Computed values

Calculations on WTa$_3$Si$_8$ in C2 with PET-OMat-S (machine-learned potential) (remark: doubtful) yield a volume of 15 Å³/atom.